First-principles data

OH-terminated amorphous SiO2 (4.1 OH nm⁻²), dimethylbis(methylcyclopentadienyl)hafnium adsorbed on a full inhibitor layer of acetic acid (bound by AcOH + OH* → C2H3O2* + H2O; 3.4 per nm²), 1.45 nm² supercell; transition-state theory on rev-vdW-DF2//r2SCAN+rVV10 (remark: not checked against measurements; one patch of a glass that a learned potential made; the slab has a lower form; with estimated vibrations); Arrhenius desorption activation energy of the intact molecule at 250 °C: 0.68 eV; common logarithm of k_des in s⁻¹ for the molecularly adsorbed species leaving intact at 150 °C: 10.2; common logarithm of k_des in s⁻¹ for the molecularly adsorbed species leaving intact at 250 °C: 11.8; common logarithm of k_des in s⁻¹ for the molecularly adsorbed species leaving intact at 350 °C: 12.8